{"compound": "Au2Sn2Te3", "space_group": "P21/c", "system": "on the lattice of Ag2Sn2Te3", "method": "HSE06", "calculated band gap [eV]": 0.00}